Simulation summary

According to PBEsol, Br1 Ca4 I1 N2 (R-3m, rhombohedral) has a hole mass (harmonic mean over directions) of 0.587 m_e, a shear modulus (Hill average) of 37.70 GPa, a Young's modulus (Hill average) of 93.02 GPa, an elastic constant C11 of 123.4 GPa and an elastic constant C12 of 36.72 GPa.